Computed values

Al2Ga2NP3 [P3m1], under uniaxial strain of +3% in the [0001] direction by HSE06 -> mean transverse strain ε_trans -0.493 %